Computed values

| crystal | case | functional | remark | result |
|---|---|---|---|---|
| W at the (11-22)[1-100] symmetric tilt grain boundary in hcp Ru | substituting for Ru 2.3 Å from the boundary plane, one solute atom per 0.95 nm² | r2SCAN | this method missed its lab check | segregation energy relative to a substitutional site in bulk Ru (negative = favorable segregation) -0.09 eV |
| dried amorphous SiO2, with strained, exposed Si and 1.4 free OH per nm² | C atom (bonded to 3 H and O) of intact adsorbed SiMe3(OMe), coverage 0.69 per nm² | r²SCAN ΔSCF on r²SCAN+rVV10 geometries | its lab check passed, but had no case like this; one small patch, and a learned potential made the glass; the surface is metastable, as it has a lower form | E_B(C 1s) (adsorbate-free surface E_vac = 0, calibrated to one experimental line) 293.20 eV |
| wurtzite AlN with Mg on 8.33% of the cation sites and Si on 8.33% of the cation sites | (0001) film at +3% biaxial strain, one quasi-random Al40Mg4Si4N48 cell | r²SCAN+rVV10 | the same calculation in HSE06 missed its lab check | calculated band gap E_g (counting any defect levels) 3.67 eV |
| gaseous AlMe2(nBu) | name: butyldimethylaluminium | binary-encounter-Bethe (BEB) theory on Hartree-Fock orbitals with an ωB97M-V threshold | not checked against measurements | peak electron-impact total ionization cross section (TICS) 19.8 Å²; electron energy at the peak of the ionisation cross section 71 eV |
| amorphous In-Ga-Zn oxide (In:Ga:Zn = 2:1:2) | O atom (bonded to 2 In, 1 Ga and 1 Zn; 3.88 Å from the defect) at interstitial H (charge +1; as a hydroxyl; nearest metals Zn at 2.4 Å, In at 2.5 Å, Ga at 2.5 Å, Ga at 2.5 Å and Zn at 2.6 Å) | r2SCAN | such values missed their lab check; a learned potential made the glass | C_Q (e²qQ/h) of ¹⁷O -3.76 MHz; η_Q 0.43 |
| aqueous Sc-N scission with OH⁻ as the etching species (Sc(OH)2(H2O)-NHSc(OH)2(H2O) cluster for ScN) | extra explicit H2O: 3, etchant: 1 mol/L, reaction type: hydrolysis | ωB97M-V/C-PCM//B3LYP-D4 | this method missed its lab check; the change with temperature is unreliable; the metal has fewer neighbors than in many solids, so may react far more easily than its film; the metal may hold too few waters; ωB97M-V's barriers on metals are below measured ones; forms with a further bridge, which can be much lower, were left out | log10 k (Eyring, per bond, k in s⁻¹, 80 °C, 1 M etchant) 5.9 |
| bare (110) face of tungsten | trichloro(cyclopentadienyl)hafnium adsorbed on a full inhibitor layer of butanethiol (bound by BuSH → C4H9* + S* + ½ H2; 2.7 per nm²), 1.48 nm² periodic slab model | transition-state theory on optB88-vdW//r²SCAN+rVV10 | not checked against measurements; with estimated vibrations | Arrhenius activation energy for molecular desorption (250 °C) 0.79 eV; lg(k_des/s⁻¹), molecular desorption, T = 150 °C 8.3; lg(k_des/s⁻¹), molecular desorption, T = 250 °C 10.1; lg(k_des/s⁻¹), molecular desorption, T = 350 °C 11.3 |
| adsorbate-free Ir (111) facet | S atom (bonded to H and C, and to Ir of the surface) of intact adsorbed BuSH, surface coverage 0.98 nm⁻² | PBEsol ΔSCF on r²SCAN+rVV10 geometries | its lab check passed, but had no case like this | S 2p3/2 BE (vs. E_F, one-point calibration to experiment) 163.55 eV |
| oxidation of the Si-Si bond in the SiGe cluster model SiH(GeH3)(SiH3)-SiH3 by aqueous H2O2 | 3 additional explicit water molecules, 1 M etchant, stepwise oxidation | ωB97M-V/SMD//B3LYP-D4 | this method missed its lab check | Gibbs free energy barrier at 25 °C (largest rise from the reactants or any preceding minimum) 134.2 kJ mol⁻¹; log10 k (Eyring, per bond, k in s⁻¹, 25 °C, 1 M etchant) -10.7; base-10 logarithm of the second-order rate constant per bond in L/(mol·s) from the Eyring equation at 25 °C and infinite dilution -10.7 |
| amorphous InGaZnO4 with a low mass density of 5.53 g cm⁻³ | H atom (neighbours In at 1.94 Å (which has 4 O), In at 1.97 Å (5 O), In at 2.18 Å (4 O); nearest O at 2.46 and 2.47 Å) at an O vacancy holding one H (charge -1; as H on metal; the missing O was bonded to 3 In and 1 Zn; nearest metals In at 1.7 Å, Zn at 2.0 Å, In at 2.5 Å, In at 2.7 Å and In at 2.8 Å) | LAK on r²SCAN geometries | such values missed their lab check, which had only other elements; a learned potential made the glass; it may ionize in a larger cell; metals trap two of the electrons, and in HSE06 such forms are almost never as stable as charge +1; the sign means little, as η is near 1 | C_Q (e²qQ/h) of ²H 0.024 MHz; η_Q 0.92 |
| amorphous In-Zn oxide (In:Zn = 1:2) | Zn atom (bonded to 4 O and 1 H; to 5 O without the defect; 2.06 Å from the defect) at an O vacancy holding one H (charge +1; as H on metal; the missing O was bonded to 2 In and 2 Zn; nearest metals Zn at 2.0 Å, Zn at 2.1 Å, In at 2.1 Å, In at 2.4 Å and Zn at 3.4 Å) | HSE06 on r²SCAN geometries | such values missed their lab check; a learned potential made the glass | ⁶⁷Zn quadrupolar coupling constant C_Q 24.8 MHz |
| the first transition state in the aqueous cleavage of the Si-N bond of Si(NH2)3-NHSiH3 (a cluster model of silicon nitride) by H3PO4 with H3O⁺ | 3 further explicit waters, etchant at 1 mol/L, its parts already together, associative path; at this point: Si-O forms | B3LYP-D4/C-PCM | - | Si–N distance to the leaving group 1.685 angstrom; imaginary frequency (absolute value) 90 cm-1; Si···O distance for the bond being formed 2.400 angstrom; entering group–reaction centre–leaving group angle 78 ° |
| Si2H6(ad) + Cl(ad) → SiH3SiH2(ad) + HCl(ad) on RhSi(011) (MnP prototype, Si termination, b < a < c) | - | harmonic transition-state theory on RPBE//rev-vdW-DF2 | an adsorbate has partly split; further bonds break past the saddle | common logarithm of the rate constant of the back reaction in s⁻¹ per site, at 300 °C and unit coverages 4.1 |
| a-ZrO2-coated a-SiO2 | O atom (bonded to 2 Si at 1.57 Å with an angle of 173°; 6.1 Å into the amorphous SiO2 from the interface) in a stack | PBEsol ΔSCF on HSE06 geometries | atoms' shifts narrowly missed their lab check; one small model of the interface; includes this model's interface dipole | ΔE_B(O 1s) referenced to the average line position inside the a-ZrO2 layer 1.74 eV; initial-state O 1s core-level shift with respect to the average line position inside the a-ZrO2 -0.27 eV; electronic relaxation contribution to the O 1s BE shift from the average over interior oxygen atoms of the amorphous ZrO2 2.01 eV |
| cyclo[CCHCHCHCHCH] adsorbed on Si-terminated C54-TiSi2(111) precovered with 18.4 Si per nm² | periodic surface cell of 1.36 square nanometres | optB88-vdW//rev-vdW-DF2 | the same calculation in rev-vdW-DF2 missed its lab check on clean surfaces; the surface itself rearranges; the layer rearranges into a lower form than its reference; an adsorbed state may be short-lived; the layer is metastable | formation energy relative to CH4(g) and H2(g) 4.84 eV; adsorption energy penalty vs. the clean surface (positive = weaker binding) -1.19 eV |
| outward diffusion of H at the Mo(110) surface | the most weakly bound atom of an adsorbed layer of 14.3 H atoms/nm² (8 per cell), with the others left on the surface, from its most stable site up to 2.15 Å deep to that on the surface, no tunneling | r²SCAN+rVV10 + harmonic transition-state theory on rescaled rev-vdW-DF2 geometries and vibrations | not checked against measurements; rough, as the saddle is mainly a motion of other atoms; the saddle leads to a state with another adatom moved | lg(k/s⁻¹) at 200 °C 12.3; lg(k/s⁻¹) at 300 °C 12.5; lg(k/s⁻¹) at 400 °C 12.6 |
| 4H-SiC(0001) surface with one OH bonded to each topmost Si atom | C atom (in C8H25HfN4; bonded to 3 H and N; one of 8 alike) of reacted Hf(NMe2)4 (turned into C8H25HfN4 (with H from the slab, on O)), surface coverage 1.02 nm⁻² | HSE06 ΔSCF on r²SCAN+rVV10 geometries | not checked against measurements; an idealized termination; other products may be lower | C 1s XPS peak shift in binding energy, with C bonded to 3 H and one N in vapor-phase Hf(NMe2)4 set to zero -0.45 eV |
| strontium-doped HfO2 in the polar Pca2_1 phase, Sr on 3.12% of cation sites with compensating V_O on 1.56% of O sites | epitaxial constraint: polar phase (001), biaxial strain -3%, orientation of lowest energy for this phase, 1 SQS, Hf31SrO63 | r²SCAN+rVV10 | - | volume per cation site 32.83 Å^3; mean of the two in-plane normal stresses (positive in tension) -5.1 GPa |
| otherwise clean Si(001)-2×1, strained by −1.5% in its plane | reaction BH2* → BH* + H* (decomposition of an adsorbed fragment; the group's H moves to a surface Si atom that is three or more bonds from its site, and its B atom bonds to a surface Si atom that is two bonds from its site) at the two atoms of one dimer (Si-BH2 and Si-H), 2.29 nm² cell | HSE06-D3(BJ)//r²SCAN+rVV10 | not checked against measurements; the initial surface has a lower form; the surface rearranged as it relaxed | reaction energy for forming the product at the most favourable site found -1.03 eV |
| gas-phase ion-pair dissociation e⁻ + CH2F → CH2⁺ + F⁻ + e⁻ | - | B2GP-PLYP-D3(BJ)//ωB97X-D3(BJ) | not checked against measurements | E_th (thermochemical, 0 K) 11.99 eV |
| F-covered NiAl(110) at a coverage of 8.7 F atoms/nm², starting from the clean surface | in-plane supercell area: 0.92 nm2 | rev-vdW-DF2//r²SCAN+rVV10 | a rebuilt layer, which a real surface needn't reach; r2SCAN+rVV10 missed its lab check on level shifts | E_vac − E_F 4.78 eV; ΔΦ relative to the unmodified surface -0.11 eV |
| the gas-phase reaction SiMe2Cl2 + H2O → SiMe2Cl(OH) + HCl | - | ωB97M(2)//PBE0-D3(BJ) | not checked against measurements; the barrier from the reactants' complex may be much higher | one-step activation enthalpy at 298 K relative to the separated reactants 68.4 kJ mol⁻¹ |
| CH2NH2* dissociation into CH2* and NH2* on Ni(111) | - | harmonic transition-state theory on optB88-vdW//rev-vdW-DF2 | the same calculation in rev-vdW-DF2 missed its lab check on barriers | log10 k_fwd (s⁻¹) at 200 °C 2.0; log10 k_fwd (s⁻¹) at 300 °C 4.0; log10 k_fwd (s⁻¹) at 400 °C 5.4; common logarithm of the rate constant of the back reaction in s⁻¹ per site, at 300 °C and unit coverages 2.4 |
| wz-AlN:Mg,Ta with 16.7% Mg and 8.33% Ta as percentages of all cation sites | (0001) film, ε_xx = ε_yy = +1%, single SQS cell (Al36Mg8Ta4N48), single ferroelectric domain | LDA | not checked against measurements | elastic constant C11 319 GPa; elastic constant C12 128 GPa; elastic constant C13 117 GPa; elastic constant C33 239 GPa; elastic constant C44 104 GPa |